First-principles data

* B2 nickel beryllide: DFT-r2SCAN density 6.48 g/cm3, cohesive energy 4.69 eV/atom, N(EF) 0.535 per eV per atom; vs lab value: density 6.25 g/cm³ (B2)
* Ta2W2C3 [R-3m]: DFT-r2SCAN calculated bandgap energy 0.00 eV
* CaGa2P2 [P63/mmc, No. 194]: DFT-r2SCAN density 3.83 g/cm3, decomposition energy ΔEd (compound minus competing phases) -34 meV atom⁻¹, cohesive energy 3.72 eV/atom; vs lab value: density 3.853 g/cm³ (hexagonal, single crystal, 200 K, X-ray density)
* KFe2Te3 [P21/m]: DFT-r2SCAN magnetization M 0.00 μB per atom
* Cs5LiS3 [Pm, No. 6]: DFT-r2SCAN volume per atom 36.5 Å3/atom
* K3Ru2O8 [R-3m]: DFT-r2SCAN volume per atom 16.7 Å3/atom
* Br6HfLi2 [P-31m, No. 162]: r²SCAN+rVV10 formation enthalpy -1.68 eV/atom
* Ti5MoSb2 [P-4m2]: DFT-r2SCAN bulk modulus B 140 GPa
* thallium monobromide (TlBr) [I41/a, No. 88]: r²SCAN+rVV10 formation enthalpy -0.92 eV/atom; vs lab value: TlBr (Pm-3m): formation enthalpy -41.5 kcal/mol (298 K)
* cubic perovskite strontium metagermanate: AFQMC on cohesion (against r²SCAN+rVV10) cohesive energy correction ΔE_coh from AFQMC -0.17 eV/atom
* CuMnO3 [Imm2, No. 44]: DFT-r2SCAN magnetization M 0.40 μB per atom
* Cl8FeOs [P2/c, No. 13]: r²SCAN+U+rVV10 maximum on-site magnetic moment 3.86 μ_B, saturation magnetization 0.00 T, energy gain of the FM state over the most stable alternative spin configuration -51 meV per magnetic atom